Computed values

We ran DFT-LDA on Ge9Sn2Si in Cm (+0.75% uniaxial strain along [001]) and found that its density of states within about 0.4 eV of the Fermi energy is 0.057 states/eV per atom, its E_strained − E_unstrained is 0.453 meV atom⁻¹ and its axial stress under uniaxial loading (tensile positive) is 0.806 GPa.

When Ni4B3 in Pnma, #62 (biaxial ε∥ = -1%, (001) plane) is calculated with GGA-PBEsol, the density of states within about 0.4 eV of the Fermi energy is 0.338 states/eV per atom, the E_strained − E_unstrained is 2.266 meV atom⁻¹ and the average in-plane stress (σxx + σyy)/2 (tensile > 0) is -4.575 GPa.